electron-induced loss of a singly charged chlorine cation from gas-phase TaCl$_{2}$ leaving neutral TaCl and 2 free electrons
functional: ωB97M-V//ωB97X-D3(BJ)
remark: not checked against measurements; includes a large, rough spin-orbit shift; a ground state's spin is unsure
thermochemical threshold energy at 0 K: 17.90 eV

gas-phase dissociative ionization e⁻ + Ir(C5Me5)(CO)2 → Ir(C5Me5)(CO)⁺ + CO + 2 e⁻
functional: B2GP-PLYP-D3(BJ)//ωB97X-D3(BJ)
remark: not checked against measurements
thermochemical threshold energy at 0 K: 9.23 eV

bare amorphous Al2O3, ligand transfer O* + NbF5 → O-NbF4* + F*, which hands F to a top Al atom (originally bonded to 3 O), 1.11 nm² cell
functional: HSE06-D3(BJ)//r2SCAN+rVV10
remark: not checked against measurements; a ligand has nearly transferred in the adsorbed state; one patch of a glass that a learned potential made; other bonds change too
adsorption energy before reaction (negative if bound): -3.04 eV

melt-quenched amorphous InGaZnO$_{4}$ (quench rate 270 K/ps), O atom (bonded to 1 In and 2 Ga; 2.32 Å from the defect) at an O vacancy holding one H (charge +1; as H on metal; the missing O was bonded to 1 In, 1 Ga and 2 Zn; nearest metals Ga at 1.9 Å, Zn at 2.0 Å, In at 2.1 Å, Zn at 2.6 Å and Ga at 3.5 Å)
functional: HSE06 on r2SCAN geometries
remark: such values missed their lab check; a learned potential made the glass
quadrupole coupling C_Q of ¹⁷O: 5.89 MHz

β-Si$_{3}$N$_{4}$(0001) surface with 6.0 NH$_{2}$ and 6.0 NH groups per nm², N atom (in C2H10HfN3; bonded to 2 C and Hf; accepting an H bond from N) of the adsorbed product of the step N-Hf(NH2)(NMe2)2* + NH3 → N-Hf(NH2)2(NMe2)* + HNMe2 (earlier: Hf(NMe2)4 binds at N-H and loses NMe2 as HNMe2, then NH3 replaces the grafted group's NMe2 with NH2, releasing HNMe2), θ = 0.67 nm⁻²
functional: r2SCAN ΔSCF on r2SCAN+rVV10 geometries
remark: its lab check passed, but had no case like this; the product may have lower forms
core-level N 1s binding energy (from the vacuum level of the adsorbate-free surface, calibrated to one measured line): 401.24 eV
core-level N 1s binding-energy shift (relative to the substrate's own line): 0.82 eV
initial-state part of the N 1s shift (relative to the substrate's own line): 0.43 eV
final-state (screening) part of the N 1s shift (relative to the substrate's own line): 0.39 eV

HfCp2Cl2 adsorbed on bare W(110), non-dissociative adsorption, θ = 0.88 nm⁻²
functional: r2SCAN+rVV10 in VASP
remark: this method missed its lab check; at best metastable, as a reacted form is lower in r2SCAN+rVV10
adsorption energy (negative if bound): -2.28 eV

a-SiCN:H (39 at.% H, Si$_{36}$N$_{22}$C$_{28}$H$_{54}$), one H2O molecule, lowest-energy site in one cell, centered 2.08 Å from the nearest atom of the pristine glass, shortest H–H contact 1.69 Å
functional: r2SCAN+rVV10
remark: not checked against measurements; the glass is a bond-switching model; for the intact gas, which may also react with the glass
solution energy (from the free gas, negative if bound): -0.47 eV
zero-point correction to the solution energy: 0.06 eV

amorphous In-Ga-Zn oxide (In:Ga:Zn = 2:1:2), O atom (bonded to 1 In, 1 Ga and 1 Zn; 2.37 Å from the defect) at an O vacancy holding two H (charge 0; as two H on metals; the missing O was bonded to 1 In, 1 Ga and 2 Zn; nearest metals Zn at 2.0 Å, Zn at 2.0 Å, Ga at 2.5 Å, In at 2.8 Å and Zn at 3.1 Å)
functional: r2SCAN
remark: not checked against measurements; a learned potential made the glass; includes a lasting rearrangement of the glass; with the core hole its sign may differ
initial-state O 1s binding-energy shift (relative to its element's mean in the defect-free film): 0.09 eV
initial-state O 1s binding-energy shift (relative to the same atom without the defect): -0.32 eV